Simulation summary

Crystal & Symmetry & Case & Theory & Remark & Isotropic hyperfine coupling constant of ⁶⁷Zn [MHz] & Zn-67 anisotropic HFCC A_dip (A∥ = A_iso + 2A_dip) [MHz] \\
\hline
B4 zinc(II) oxide & - & Zn vacancy paired with Li substituting for Zn (V_Zn–Li_Zn), charge -2, spin 1/2, about C1 symmetry, nucleus: Zn with 4 O at 1.95 to 1.97 Å, 1.97 Å from the atom with the most spin & PBEsol on HSE06 geometries & the isotropic part lacks core polarization & -19.6 & -2.40 \\
IGZO & P2/m, no. 10 & O vacancy paired with Li substituting for Zn (V_O–Li_Zn), Ga and Zn ordered in rows, charge 0, spin 1/2, on the O site with 3 In and 1 Zn at a mean 2.12 Å, about Cs symmetry, nucleus: Zn with 4 O at 1.97 to 2.03 Å, 4.85 Å from the atom with the most spin & PBEsol on HSE06 geometries & this charge is never the stable one; the isotropic part lacks core polarization & 14.0 & 0.40 \\